Computed values

one rhodium atom adsorbed on a 1T-phase HfS2 monolayer
functional: r2SCAN+rVV10
nearest S neighbor distance in the transition-state geometry of the most favorable hop: 2.26 Å
height h at the TS of the most favorable hop, above the top atom of the clean surface: 0.32 Å
atoms-in-molecules (AIM) charge at the saddle point of the minimum-barrier hop: -0.01 e
unsigned Hirshfeld spin moment of the adatom in the transition state for the easiest hop: 0.70 μB